DFT results

| Formula | Space group | Case | Theory | Result |
|---|---|---|---|---|
| tetragonal Cu5SnSi | P4/mmm | - | LDA | density of states within about 0.2 eV of the Fermi level 0.267 states/eV per atom |
| rhombohedral BiGa3Te6 | R3m | - | TASK | density of states within about 0.2 eV of the Fermi level 0.232 states/eV per atom |
| tetragonal In2BC2 | I4/mmm | - | MS-B86bl | density of states within about 0.2 eV of the Fermi level 0.150 states/eV per atom |
| cubic Zn2Ge | Fm-3m | - | LDA | density of states within about 0.2 eV of the Fermi level 0.206 states/eV per atom; mean Fermi velocity 10.59 10⁵ m/s; shear modulus (Hill average) 14.41 GPa; Young's modulus (Hill average) 40.77 GPa; elastic constant C11 91.37 GPa; elastic constant C12 73.82 GPa |
| tetragonal CaRhAl5 | P4/mmm | - | OFR2 | density of states within about 0.2 eV of the Fermi level 0.324 states/eV per atom |
| Ag2Ga2SSe3 | R3m | on the lattice of In2Ga2SSe3 | optB86b-vdW | density of states within about 0.2 eV of the Fermi level 0.721 states/eV per atom |
| hexagonal ZrVC2 | P63/mmc | - | GGA-PBEsol | density of states within about 0.2 eV of the Fermi level 0.458 states/eV per atom; shear modulus (Hill average) 153.9 GPa; Young's modulus (Hill average) 385.4 GPa; elastic constant C11 414.8 GPa; elastic constant C12 161.1 GPa; elastic constant C13 182.5 GPa |
| orthorhombic NbTaV | Imma | - | LDA | density of states within about 0.2 eV of the Fermi level 1.300 states/eV per atom |